Computed values

According to r2SCAN meta-GGA, InN$_{3}$Y$_{2}$ (Immm) has a volume per atom of 14.0 Å3/atom.